Task: estimate the transition-state theory on rev-vdW-DF2//r2SCAN+rVV10 result for the reaction O-[C3H9Si]* + CoCp2 → O-Co(C5H5)* + [C3H9Si]C5H5 (CoCp2 = bis(cyclopentadienyl)cobalt) at a full inhibitor layer of (dimethylamino)trimethylsilane (bound by SiMe3(NMe2) + H* → SiC3H9* + C2H7N; 0.7 per nm²) on methylated amorphous SiO2 with 2.8 × 10¹⁴ Si-CH3/cm² and 1.4 × 10¹⁴ OH/cm² (SiOCH model) (1.45 nm² periodic slab, gas held at 10 Pa) (remark: not checked against measurements; a higher saddle may lie on the way; from a constrained structure, not a true saddle; its electronic state is in doubt; one patch of a glass that a learned potential made; the slab may have a lower form; with estimated vibrations).
Answer: log10 of the net rate per site in s⁻¹, ignoring competing reactions (150 °C) -27.4, log10 of the net rate per site in s⁻¹, ignoring competing reactions (250 °C) -22.2 and log10 of the net rate per site in s⁻¹, ignoring competing reactions (350 °C) -18.7